Computed values

Formula & Symmetry & System & Functional & Result \\
\hline
ScAgCuMg & F-43m & - & RPA@r2SCAN & energy of formation -0.20 eV per atom \\
Ge8SiC & Imm2 & -1.2% biaxial strain in the (001) plane & GGA-PBEsol & volume 19.8 Å³ per atom \\